{"compound": "KYO2", "space_group": "No. 166", "system": "at T = 600 K", "method": "r2SCAN meta-GGA", "a-axis lattice thermal conductivity [W/(m·K)]": 5.0, "lattice thermal conductivity along [010] [W/(m·K)]": 5.0, "lattice part of the thermal conductivity along c [W/(m·K)]": 2.3}
{"compound": "NaH", "space_group": "Fm-3m", "system": "at 300 K", "method": "r2SCAN meta-GGA", "κ_L [W/(m·K)]": 14, "isotopically pure lattice thermal conductivity [W/(m·K)]": 14, "phonon thermal conductivity for a grain size of 100 nm [W/(m·K)]": 10, "lattice heat diffusivity [mm²/s]": 7.1, "isochoric heat capacity per unit volume [MJ/(m³ K)]": 2.02, "anharmonic phonon linewidth as a percentage of phonon frequency (weighted by heat capacity)": 4.0}
{"compound": "BaCoOS", "space_group": "No. 63", "system": "at T = 600 K", "method": "r2SCAN meta-GGA", "a-axis lattice thermal conductivity [W/(m·K)]": 1.8, "lattice thermal conductivity along [010] [W/(m·K)]": 1.4, "lattice part of the thermal conductivity along c [W/(m·K)]": 2.1}
{"compound": "MgGa2TeO6", "space_group": "No. 15", "system": "at T = 300 K", "method": "r2SCAN meta-GGA", "a-axis lattice thermal conductivity [W/(m·K)]": 7.1, "lattice thermal conductivity along [010] [W/(m·K)]": 6.0, "lattice part of the thermal conductivity along c [W/(m·K)]": 8.8}
{"compound": "Ba2ScInS5", "space_group": "No. 36", "system": "at T = 600 K", "method": "r²SCAN+rVV10", "κ_L [W/(m·K)]": 1.1, "isotopically pure lattice thermal conductivity [W/(m·K)]": 1.1, "phonon thermal conductivity for a grain size of 100 nm [W/(m·K)]": 0.95, "lattice heat diffusivity [mm²/s]": 0.71, "isochoric heat capacity per unit volume [MJ/(m³ K)]": 1.59, "anharmonic phonon linewidth as a percentage of phonon frequency (weighted by heat capacity)": 4.8}
{"compound": "PdSiSeS2", "space_group": "No. 12", "system": "at T = 300 K", "method": "r²SCAN+rVV10", "a-axis lattice thermal conductivity [W/(m·K)]": 1.6, "lattice thermal conductivity along [010] [W/(m·K)]": 38, "lattice part of the thermal conductivity along c [W/(m·K)]": 1.5}
{"compound": "Ca2AlTiSi2O9F", "space_group": "No. 1", "system": "at T = 300 K", "method": "r2SCAN meta-GGA", "κ_L [W/(m·K)]": 3.8, "isotopically pure lattice thermal conductivity [W/(m·K)]": 3.9, "phonon thermal conductivity for a grain size of 100 nm [W/(m·K)]": 3.2, "lattice heat diffusivity [mm²/s]": 1.5, "isochoric heat capacity per unit volume [MJ/(m³ K)]": 2.54, "anharmonic phonon linewidth as a percentage of phonon frequency (weighted by heat capacity)": 2.6}
{"compound": "KLi2As", "space_group": "No. 59", "system": "at T = 300 K", "method": "r2SCAN meta-GGA", "a-axis lattice thermal conductivity [W/(m·K)]": 4.1, "lattice thermal conductivity along [010] [W/(m·K)]": 2.2, "lattice part of the thermal conductivity along c [W/(m·K)]": 1.4}
{"compound": "Cs2MnTiSe4", "space_group": "No. 70", "system": "at T = 300 K", "method": "r²SCAN+rVV10", "κ_L [W/(m·K)]": 0.64, "isotopically pure lattice thermal conductivity [W/(m·K)]": 0.65, "phonon thermal conductivity for a grain size of 100 nm [W/(m·K)]": 0.58, "lattice heat diffusivity [mm²/s]": 0.55, "isochoric heat capacity per unit volume [MJ/(m³ K)]": 1.16, "anharmonic phonon linewidth as a percentage of phonon frequency (weighted by heat capacity)": 3.5}
{"compound": "Ba2Mn2Sb2O", "space_group": "P63/mmc", "system": "at 300 K", "method": "r²SCAN+rVV10", "κ_L [W/(m·K)]": 4.3, "isotopically pure lattice thermal conductivity [W/(m·K)]": 4.4, "phonon thermal conductivity for a grain size of 100 nm [W/(m·K)]": 2.9, "lattice heat diffusivity [mm²/s]": 3.0, "isochoric heat capacity per unit volume [MJ/(m³ K)]": 1.44, "anharmonic phonon linewidth as a percentage of phonon frequency (weighted by heat capacity)": 0.97}
{"compound": "Ga2(HPO3)3 (gallium phosphite)", "space_group": "No. 176", "system": "at T = 300 K", "method": "r2SCAN meta-GGA", "κ_L [W/(m·K)]": 3.1, "isotopically pure lattice thermal conductivity [W/(m·K)]": 3.1, "phonon thermal conductivity for a grain size of 100 nm [W/(m·K)]": 2.2, "lattice heat diffusivity [mm²/s]": 1.5, "isochoric heat capacity per unit volume [MJ/(m³ K)]": 2.04, "anharmonic phonon linewidth as a percentage of phonon frequency (weighted by heat capacity)": 2.7}
{"compound": "C49 hafnium digermanide", "system": "at T = 600 K", "method": "r2SCAN meta-GGA", "remark": "metallic, and in good metals electrons carry most of the heat; by r2SCAN, their part is 28 W/(m K) at 300 K; the lattice part leaves out scattering by electrons, so may be too high", "κ_L [W/(m·K)]": 5.9, "isotopically pure lattice thermal conductivity [W/(m·K)]": 6.1, "phonon thermal conductivity for a grain size of 100 nm [W/(m·K)]": 4.6, "lattice heat diffusivity [mm²/s]": 2.6, "isochoric heat capacity per unit volume [MJ/(m³ K)]": 2.30, "anharmonic phonon linewidth as a percentage of phonon frequency (weighted by heat capacity)": 1.6}
{"compound": "Na5PaS5", "space_group": "No. 12", "system": "at T = 600 K", "method": "r2SCAN meta-GGA", "κ_L [W/(m·K)]": 1.6, "isotopically pure lattice thermal conductivity [W/(m·K)]": 1.6, "phonon thermal conductivity for a grain size of 100 nm [W/(m·K)]": 1.2, "lattice heat diffusivity [mm²/s]": 0.95, "isochoric heat capacity per unit volume [MJ/(m³ K)]": 1.65, "anharmonic phonon linewidth as a percentage of phonon frequency (weighted by heat capacity)": 7.3}
{"compound": "Ca4RhO6", "space_group": "No. 167", "system": "at T = 600 K", "method": "r2SCAN meta-GGA", "a-axis lattice thermal conductivity [W/(m·K)]": 2.1, "lattice thermal conductivity along [010] [W/(m·K)]": 2.1, "lattice part of the thermal conductivity along c [W/(m·K)]": 3.2}
{"compound": "Ca3(BO3)P", "space_group": "No. 194", "system": "at T = 600 K", "method": "r2SCAN meta-GGA", "κ_L [W/(m·K)]": 1.8, "isotopically pure lattice thermal conductivity [W/(m·K)]": 1.8, "phonon thermal conductivity for a grain size of 100 nm [W/(m·K)]": 1.6, "lattice heat diffusivity [mm²/s]": 0.79, "isochoric heat capacity per unit volume [MJ/(m³ K)]": 2.27, "anharmonic phonon linewidth as a percentage of phonon frequency (weighted by heat capacity)": 6.4}
{"compound": "ordered Ba0.8Ca0.2F2", "space_group": "No. 87", "system": "at T = 300 K", "method": "r2SCAN meta-GGA", "a-axis lattice thermal conductivity [W/(m·K)]": 2.1, "lattice thermal conductivity along [010] [W/(m·K)]": 2.1, "lattice part of the thermal conductivity along c [W/(m·K)]": 2.4}
{"compound": "HgAl2Te4", "space_group": "No. 82", "system": "at T = 300 K", "method": "r²SCAN+rVV10", "a-axis lattice thermal conductivity [W/(m·K)]": 1.9, "lattice thermal conductivity along [010] [W/(m·K)]": 1.9, "lattice part of the thermal conductivity along c [W/(m·K)]": 1.8}
{"compound": "Sc2S3-type lutetium(III) selenide", "system": "at T = 300 K", "method": "r²SCAN+rVV10", "a-axis lattice thermal conductivity [W/(m·K)]": 3.1, "lattice thermal conductivity along [010] [W/(m·K)]": 3.0, "lattice part of the thermal conductivity along c [W/(m·K)]": 3.0}
{"compound": "AgCuZnGeTe4", "space_group": "No. 82", "system": "at T = 300 K", "method": "r²SCAN+rVV10", "κ_L [W/(m·K)]": 3.2, "isotopically pure lattice thermal conductivity [W/(m·K)]": 3.3, "phonon thermal conductivity for a grain size of 100 nm [W/(m·K)]": 1.8, "lattice heat diffusivity [mm²/s]": 2.3, "isochoric heat capacity per unit volume [MJ/(m³ K)]": 1.41, "anharmonic phonon linewidth as a percentage of phonon frequency (weighted by heat capacity)": 2.1}
{"compound": "CaPdPt2O6", "space_group": "No. 65", "system": "at T = 300 K", "method": "r2SCAN meta-GGA", "a-axis lattice thermal conductivity [W/(m·K)]": 41, "lattice thermal conductivity along [010] [W/(m·K)]": 33, "lattice part of the thermal conductivity along c [W/(m·K)]": 60}
{"compound": "Lu5Y3O12", "space_group": "I212121", "system": "at 300 K", "method": "r2SCAN meta-GGA", "κ_L [W/(m·K)]": 11, "isotopically pure lattice thermal conductivity [W/(m·K)]": 11, "phonon thermal conductivity for a grain size of 100 nm [W/(m·K)]": 4.9, "lattice heat diffusivity [mm²/s]": 4.6, "isochoric heat capacity per unit volume [MJ/(m³ K)]": 2.35, "anharmonic phonon linewidth as a percentage of phonon frequency (weighted by heat capacity)": 1.4}
{"compound": "scheelite-type hafnium germanate", "system": "at T = 300 K", "method": "r2SCAN meta-GGA", "κ_L [W/(m·K)]": 12, "isotopically pure lattice thermal conductivity [W/(m·K)]": 13, "phonon thermal conductivity for a grain size of 100 nm [W/(m·K)]": 7.5, "lattice heat diffusivity [mm²/s]": 4.3, "isochoric heat capacity per unit volume [MJ/(m³ K)]": 2.87, "anharmonic phonon linewidth as a percentage of phonon frequency (weighted by heat capacity)": 1.1}
{"compound": "BaNiMo2O8", "space_group": "No. 148", "system": "at T = 600 K", "method": "r²SCAN+U", "a-axis lattice thermal conductivity [W/(m·K)]": 1.2, "lattice thermal conductivity along [010] [W/(m·K)]": 1.2, "lattice part of the thermal conductivity along c [W/(m·K)]": 0.85}
{"compound": "ordered spinel lithium ferrite", "system": "at T = 300 K", "method": "r²SCAN+U", "κ_L [W/(m·K)]": 13, "isotopically pure lattice thermal conductivity [W/(m·K)]": 13, "phonon thermal conductivity for a grain size of 100 nm [W/(m·K)]": 5.3, "lattice heat diffusivity [mm²/s]": 4.4, "isochoric heat capacity per unit volume [MJ/(m³ K)]": 3.05, "anharmonic phonon linewidth as a percentage of phonon frequency (weighted by heat capacity)": 2.0}